DFT results

Task: estimate the DD-PBE0 on HSE06 geometries result for the W_Hf-Sr_Hf associate in monoclinic HfO2 (charge -1, spin 1/2, about C1 symmetry, nucleus: Sr with 7 O at 2.28 to 2.46 Å, part of the defect, 3.32 Å from the atom with the most spin) (remark: the isotropic part lacks core polarization).
Answer: a_iso(⁸⁷Sr) -1.94 MHz and ⁸⁷Sr anisotropic hyperfine coupling b (A∥ = a + 2b) -0.25 MHz